formula, symmetry, case, functional, remark, result
hydroxylated anatase TiO2(001) at a terminal OH coverage of 4.7 nm⁻², -, "N atom (bonded to 2 C) of intact adsorbed 1,2,4-triazole, 0.78 nm⁻² coverage", HSE06 ΔSCF on r2SCAN+rVV10 geometries, not checked against measurements; the real surface's full reconstruction is left out, core-level N 1s binding-energy shift (relative to N bonded to 2 C in gaseous triazole) -0.25 eV
bare Mo(110) surface, -, "N atom (bonded to O and Co, and to 3 Mo of the surface) of intact adsorbed Co(CO)3(NO), 0.89 nm⁻² coverage", RPBE ΔSCF on r2SCAN+rVV10 geometries, not checked against measurements, "N 1s CLS with the bare substrate's work function added, vs. gaseous Co(CO)3(NO) (N site bonded to O and Co) -4.82 eV"
OH/NH-terminated β-Si3N4(0001) with 6.0 OH nm⁻² and 6.0 NH nm⁻², -, "N atom (in C8H25N4Ti; bonded to 2 C and Ti; one of 3 alike) of reacted Ti(NMe2)4 (turned into C8H25N4Ti (with H from the slab, on O)), 0.67 nm⁻² coverage", HSE06 ΔSCF on r2SCAN+rVV10 geometries, "not checked against measurements; the surface is metastable, as it has a lower form; other products may be lower", N 1s photoemission binding-energy shift ΔEb from the N site bonded to 2 C and Ti in an isolated TDMAT molecule 0.05 eV
"O-precovered Ru(0001) (0.25 ML, hcp sites, 2×2)", -, "N atom (in C8H20N2Si; bonded to 2 C and Si, and to Ru of the surface) of reacted SiH2(NEt2)2 (split into C8H20N2Si (on O and Ru) and 2 × H (on Ru)), 0.57 nm⁻² coverage", PBEsol ΔSCF on r2SCAN+rVV10 geometries, not checked against measurements; other products may be lower, "core-level N 1s binding-energy shift (relative to N bonded to 2 C and Si in gaseous SiH2(NEt2)2, after adding the adsorbate-free surface's work function) 0.27 eV"
Al2O3 on Al0.25Ga0.75N(0001), -, N atom (bonded to 2 Al at 1.89 to 1.90 Å and 2 Ga at 1.96 to 1.97 Å; 3.2 Å from the defect's centre; 4.1 Å into the Al0.25Ga0.75N from the interface at the Ga face (0001) of Al0.25Ga0.75N) at an N vacancy (charge 0; spin moment 1 μB; 4.0 Å into the Al0.25Ga0.75N from the interface at the Ga face (0001) of Al0.25Ga0.75N) in a stack, PBEsol ΔSCF on HSE06 geometries, atoms' shifts narrowly missed their lab check; one small model of the interface; the glass has partly ordered; the mean of any spin-split line, N 1s binding energy minus its average over interior sites of the Al0.25Ga0.75N without the defect -0.30 eV
"bixbyite-phase In2O3(111) after hydroxylation, with 3.4 OH/nm² in bridging positions", -, "N atom (in C12H33HfN4; bonded to H, 2 C and Hf; donating an H bond to O) of reacted Hf(NEtMe)4 (turned into C12H33HfN4 (with H from the slab, on O)), 0.56 nm⁻² coverage", PBEsol ΔSCF on r2SCAN+rVV10 geometries, not checked against measurements; other products may be lower, change in N 1s binding energy from its value for N bonded to 2 C and one Hf in tetrakis(ethylmethylamido)hafnium(IV) vapour 1.18 eV
Si4O5N2/Si(001), -, "added N atom (bonded to 3 Si at 1.83 to 1.87 Å; 0.8 Å into the Si from the interface) at a Si dangling bond (backed by three Si, a centre of the Pb family) with N in place of the Si (charge 0; 0.8 Å into the Si from the interface) in a stack", r2SCAN ΔSCF on HSE06 geometries, atoms' shifts narrowly missed their lab check; one small model of the interface; includes this model's interface dipole, "N 1s BE shift (reference: mean peak position inside the amorphous Si4O5N2, defect absent) -0.28 eV"
wurtzite AlN, P63mc, "Li on Al's site next to Sc on Al's site, charge -2, atom: N with 2 Al at 1.80 Å, 1 Sc at 1.96 Å and 1 Li at 2.05 Å, 2.0 Å from the defect", r2SCAN ΔSCF, such values missed their lab check, N 1s binding energy shift with respect to the pristine bulk -2.34 eV; initial-state contribution to the N 1s core-level shift relative to the perfect crystal -2.08 eV; final-state relaxation contribution to the N 1s BE shift from the perfect-lattice value -0.26 eV
bare Ni(111) surface, -, "N atom (in C6H18N3Ti; bonded to 2 C and Ti, and to Ni of the surface) of the adsorbed product of the step Ti(NMe2)4 → Ti(NMe2)3* + NMe2*, 1.20 nm⁻² coverage", PBEsol ΔSCF on r2SCAN+rVV10 geometries, not checked against measurements; the product may have lower forms, N 1s binding energy shift with respect to N bound to 2 C and one Ti in gas-phase TDMAT (work function of the adsorbate-free surface added) 0.79 eV
"hydroxylated α-cristobalite SiO2(101) (single silanols, 4.9 OH/nm²)", -, "N atom (in CH5InN; bonded to 2 H and In; accepting an H bond from O) of the adsorbed product of the step O-InMe2* + NH3 → O-InMe(NH2)* + CH4 (earlier: InMe3 binds at O-H and loses Me as CH4), 0.61 nm⁻² coverage", PBEsol ΔSCF on r2SCAN+rVV10 geometries, not checked against measurements; the product may have lower forms, nitrogen 1s core-electron binding energy shift (ΔCEBE) from N bonded to 3 H in gaseous NH3 -1.12 eV
"clean (010) face of orthorhombic NiSi (Pnma, shortest axis b)", -, "N atom (bonded to 2 C and Hf, and to Si of the surface; one of 2 alike) of intact adsorbed Hf(NEtMe)4, 0.44 nm⁻² coverage", RPBE ΔSCF on r2SCAN+rVV10 geometries, "not checked against measurements; the thin slab distorts; the surface is metastable, as it has a lower form", "core-level N 1s binding-energy shift (relative to N bonded to 2 C and Hf in gaseous Hf(NEtMe)4, after adding the adsorbate-free surface's work function) 1.24 eV"
molybdenite (MoS2), #194, "Re_Mo-N_S complex, 2H polytype, at the measured lattice, charge 0, atom: N with 1 Re at 2.02 Å and 2 Mo at 2.03 Å, part of the defect", PBEsol ΔSCF on r2SCAN geometries, such values missed their lab check, N 1s core-level binding energy shift relative to substitutional N on the S site in charge state -1 0.66 eV
SiO2 on the Si3N4 substrate, -, N atom (bonded to 3 Si at 1.85 to 1.87 Å and 1 Se at 1.93 Å; bonded to the added Se; 3.4 Å into the amorphous Si3N4 from the interface) at an N dangling bond (backed by two Si) with Se in place of the N (charge +2; 5.3 Å into the amorphous Si3N4 from the interface) in a stack, PBEsol ΔSCF on HSE06 geometries, atoms' shifts narrowly missed their lab check; one small model of the interface, N 1s core-level shift relative to the same atom in the defect-free structure 2.13 eV; initial-state contribution to the N 1s core-level shift relative to the same atom without the defect 2.87 eV; final-state (screening) contribution to the N 1s binding energy shift relative to the same atom in the defect-free structure -0.74 eV
bare alpha-Al2O3 (0001), -, "N atom (bonded to C and Ta) of intact adsorbed Ta(NtBu)(NEt2)3, 0.73 nm⁻² coverage", HSE06 ΔSCF on r2SCAN+rVV10 geometries, "not checked against measurements; partly dissociated, with a bond stretched by over 18%", core-level N 1s binding-energy shift (relative to N bonded to C and Ta in gaseous Ta(NtBu)(NEt2)3) 0.71 eV
"hydroxylated monoclinic HfO2(-111), with 2.3 terminal OH, 2.3 bridging OH and 2.3 H2O per nm²", -, "N atom (in C2H7N, which has no bond to the surface; bonded to H and 2 C; accepting an H bond from O, donating an H bond to O) of reacted Hf(NMe2)4 (split into C6H19HfN3 (with H from the slab, on Hf and O) and C2H7N (with H from the slab, with no bond to the surface)), coverage 0.76 per nm²", r2SCAN ΔSCF on r2SCAN+rVV10 geometries, not checked against measurements; other products may be lower, "N 1s CLS vs. the N site with one Hf and 2 C as bonded neighbours in gas-phase TDMAHf 1.85 eV; N 1s binding-energy shift excluding final-state relaxation (reference: N bonded to 2 C and Hf in the gas-phase Hf(NMe2)4 precursor) 2.01 eV; part of the N 1s core-level shift arising from screening of the core hole, referenced to N bonded to 2 C and Hf in tetrakis(dimethylamino)hafnium vapor -0.16 eV"
diamond (C), -, "N_C-Ge_C complex, charge +1, atom: N with 3 C at 1.52 Å and 1 Ge at 1.79 Å, part of the defect", HSE06 ΔSCF on r2SCAN geometries, such values missed their lab check; one k-point can split like atoms by about 0.3 eV, N 1s core-level binding energy shift relative to substitutional N on the C site in charge state +1 -0.97 eV
bare Co(0001) surface, -, "N atom (bonded to 3 F, and to Co of the surface) of intact adsorbed NF3, 1.19 nm⁻² coverage", r2SCAN ΔSCF on r2SCAN+rVV10 geometries, "not checked against measurements; at best metastable, as a reacted form is lower", "EB(N 1s) + Φ(adsorbate-free surface) − EB(N 1s of N bonded to 3 F in gas-phase NF3) -4.52 eV; initial-state N 1s binding energy shift (vs. N bound to 3 F in gaseous NF3, work function of the adsorbate-free surface added) 1.14 eV; final-state (FS) term of the N 1s CLS (ref. N bound to 3 F in NF3 gas, adsorbate-free surface WF added) -5.66 eV"
clean (100)-oriented TiN surface, -, "N atom (bonded to 2 H and C, and to Ti of the surface) of intact adsorbed MeNH2, 0.86 nm⁻² coverage", r2SCAN ΔSCF on r2SCAN+rVV10 geometries, not checked against measurements, "core-level N 1s binding-energy shift (relative to N bonded to 2 H and C in gaseous MeNH2, after adding the adsorbate-free surface's work function) -1.47 eV; initial-state part of the N 1s shift (relative to N bonded to 2 H and C in gaseous MeNH2, after adding the adsorbate-free surface's work function) 1.57 eV; final-state (screening) part of the N 1s shift (relative to N bonded to 2 H and C in gaseous MeNH2, after adding the adsorbate-free surface's work function) -3.04 eV"
h-BN, -, "N_B-Mg_B complex, at the measured lattice, charge +1, atom: N with 2 B at 1.37 to 1.39 Å and 1 Mg at 1.88 Å, 1.6 Å from the defect", HSE06 ΔSCF on r2SCAN geometries, such values missed their lab check, N 1s binding energy shift with respect to the pristine bulk -1.84 eV
amorphous InGaZnO4 surface with OH at an areal density of 6.9 nm⁻², -, "N atom (in C2H7NSi; bonded to 2 C and Si; accepting an H bond from O) of the adsorbed product of the step O-H* + O-SiH(NMe2)2* → (O)2SiH(NMe2)* + HNMe2 (earlier: SiH(NMe2)3 binds at O-H and loses NMe2 as HNMe2), 0.86 nm⁻² coverage", PBEsol ΔSCF on r2SCAN+rVV10 geometries, "not checked against measurements; one small patch, and a learned potential made the glass; the surface is metastable, as it has a lower form; the product may have lower forms", N 1s core-level shift relative to N bonded to 2 C and Si in gas-phase SiH(NMe2)3 -0.71 eV
clean (110)-oriented GaAs surface, -, "N atom (bonded to 3 H, and to Ga of the surface) of intact adsorbed NH3, 0.74 nm⁻² coverage", HSE06 ΔSCF on r2SCAN+rVV10 geometries, not checked against measurements, nitrogen 1s core-electron binding energy shift (ΔCEBE) from N bonded to 3 H in gaseous NH3 -0.12 eV
2×1-reconstructed Si(100) slab with both atoms of every dimer singly F-terminated, -, "N atom (in C9H17N2Zr; bonded to 2 C and Zr; one of 2 alike) of reacted ZrCp(NMe2)3 (split into C9H17FN2Zr (with F from the slab, on F) and C2H6N (on Si)), 0.85 nm⁻² coverage", HSE06 ΔSCF on r2SCAN+rVV10 geometries, not checked against measurements; other products may be lower, shift in N 1s binding energy from N bonded to 2 C and Zr in gas-phase ZrCp(NMe2)3 (mean over 3 atoms) 0.39 eV
hydroxyl-covered monoclinic ZrO2(001) with a bridging OH density of 7.5 × 10¹⁴ cm⁻², -, "N atom (in C6H18HfN3; bonded to 2 C and Hf, and to Zr of the surface) of the adsorbed product of the step O-H* + Hf(NMe2)4 → O-Hf(NMe2)3* + HNMe2, 0.93 nm⁻² coverage", r2SCAN ΔSCF on r2SCAN+rVV10 geometries, not checked against measurements; the product may have lower forms, "N 1s CLS vs. the N site with one Hf and 2 C as bonded neighbours in gas-phase TDMAHf -0.14 eV; N 1s binding-energy shift excluding final-state relaxation (reference: N bonded to 2 C and Hf in the gas-phase Hf(NMe2)4 precursor) 0.92 eV; part of the N 1s core-level shift arising from screening of the core hole, referenced to N bonded to 2 C and Hf in tetrakis(dimethylamino)hafnium vapor -1.06 eV"
gaseous trisilylamine (SiH3(NSi2H6)), -, "N atom (bonded to 3 Si), isolated molecule", CCSD(T) with a fixed core hole on r2SCAN+rVV10 geometries, -, nitrogen 1s core-electron binding energy shift (ΔCEBE) from N bonded to 3 H in gaseous NH3 -1.69 eV
pseudomorphic Al0.25Ga0.75N/GaN(0001), -, N atom (bonded to 4 Ga at 1.88 to 1.98 Å; 3.2 Å from the defect's centre; 1.6 Å into the GaN from the interface at the Ga face (0001) of GaN) at an N vacancy with added F (charge +2; 1.6 Å into the GaN from the interface at the Ga face (0001) of GaN) in a stack, PBEsol ΔSCF on HSE06 geometries, atoms' shifts narrowly missed their lab check; one small model of the interface; the alloy is an ordered stand-in, "N 1s binding energy minus its average over interior sites of the GaN without the defect 0.87 eV; N 1s ΔBE (initial-state part, ref. mean BE inside GaN without the defect) 0.89 eV; N 1s core-level shift due to final-state screening, measured from the interior average of the GaN with the defect absent -0.02 eV"
diamond-cubic Ge, Fd-3m, "N on Ge's site next to a vacancy of Ge, at the measured lattice, charge -1, atom: N with 3 Ge at 1.95 to 1.96 Å, part of the defect", HSE06 ΔSCF on r2SCAN geometries, such values missed their lab check; the ground state's spin is unsure; one k-point can split like atoms by about 0.3 eV, N 1s core-level binding energy shift relative to substitutional N on the Ge site in charge state -1 0.31 eV
bare Cu(111) surface, -, "N atom (bonded to H, C and Si) of intact adsorbed SiH2(NHtBu)2, 0.67 nm⁻² coverage", r2SCAN ΔSCF on r2SCAN+rVV10 geometries, not checked against measurements, "core-level N 1s binding-energy shift (relative to N bonded to H, C and Si in gaseous SiH2(NHtBu)2, after adding the adsorbate-free surface's work function) -0.43 eV; initial-state part of the N 1s shift (relative to N bonded to H, C and Si in gaseous SiH2(NHtBu)2, after adding the adsorbate-free surface's work function) 1.65 eV; final-state (screening) part of the N 1s shift (relative to N bonded to H, C and Si in gaseous SiH2(NHtBu)2, after adding the adsorbate-free surface's work function) -2.08 eV"
hexagonal La2O3, #164, "Si_La-N_O complex, charge 0, on the O site with 4 La at 2.37 to 2.45 Å, atom: N with 1 Si at 1.71 Å and 3 La at 2.50 to 2.62 Å, part of the defect", HSE06 ΔSCF on r2SCAN geometries, such values missed their lab check, N 1s core-level binding energy shift relative to substitutional N on the O site in charge state -1 0.76 eV
4H-SiC(0001) surface with one OH bonded to each topmost Si atom, -, "N atom (in C6H18N3Ti; bonded to 2 C and Ti; one of 3 alike) of the adsorbed product of the step O-H* + Ti(NMe2)4 → O-Ti(NMe2)3* + HNMe2, 1.02 nm⁻² coverage", HSE06 ΔSCF on r2SCAN+rVV10 geometries, not checked against measurements; an idealized termination; the product may have lower forms, N 1s photoemission binding-energy shift ΔEb from the N site bonded to 2 C and Ti in an isolated TDMAT molecule -0.03 eV
TaN(001)–amorphous HfO2–TaN(001) junction with O added at an areal density of 4.8 nm⁻², -, N atom (bonded to 1 Al at 1.93 Å and 4 Ta at 2.16 to 2.37 Å; bonded to the added Al; 0.3 Å into the electrode from the electrode's outer plane) at Al on Ta's site (in the electrode's outer plane) in a stack, LAK ΔSCF on r2SCAN geometries, "atoms' shifts narrowly missed their lab check; one small model of the interface; the stack has a lower, rebuilt form", N 1s core-level shift relative to the same atom in the defect-free structure -0.43 eV
bare NiAl(110), -, "N atom (bonded to 2 H and C, and to Al of the surface) of intact adsorbed EtNH2, coverage 1.08 per nm²", RPBE ΔSCF on r2SCAN+rVV10 geometries, not checked against measurements, "core-level N 1s binding-energy shift (relative to N bonded to 2 H and C in gaseous EtNH2, after adding the adsorbate-free surface's work function) 0.02 eV"
Al2O3 on GaN(0001), -, N atom (bonded to 3 Ga at 1.84 Å; 2.3 Å from the defect's centre; 6.4 Å into the GaN from the interface at the N face (000-1) of GaN) at a Ga vacancy (charge -3; 4.2 Å into the GaN from the interface at the N face (000-1) of GaN) in a stack, r2SCAN ΔSCF on HSE06 geometries, atoms' shifts narrowly missed their lab check; one small model of the interface; the glass has partly ordered, N 1s core-level shift relative to the same atom in the defect-free structure -2.40 eV